DFT results

Compound; System; Functional; Remark; Result
amorphous InGaZnO4 of low density (5.53 g/cm³); "O atom (bonded to 2 In, 1 Ga and 1 Zn; to 2 In and 1 Ga without the defect; 3.43 Å from the defect) at an O vacancy with one H 4.3 Å away (charge +1; as H on metal; the missing O was bonded to 3 Ga and 1 Zn; the metals nearest to the vacant site are Ga at 2.1 Å, Zn at 2.2 Å, Ga at 2.4 Å, Ga at 2.5 Å and Ga at 3.1 Å)"; LAK on r2SCAN geometries; "such values missed their lab check; a learned potential made the glass; the structure isn't a minimum in HSE06"; quadrupole coupling C_Q of ¹⁷O 3.09 MHz
amorphous indium gallium oxide with an atomic In:Ga ratio of 3:1; O atom (bonded to 3 In at 2.06 to 2.17 Å), undefected host, quenched structure no. 8; r2SCAN meta-GGA; "such values missed their lab check; a learned potential made the glass"; "quadrupole coupling C_Q of ¹⁷O -3.27 MHz; field-gradient asymmetry η 0.56"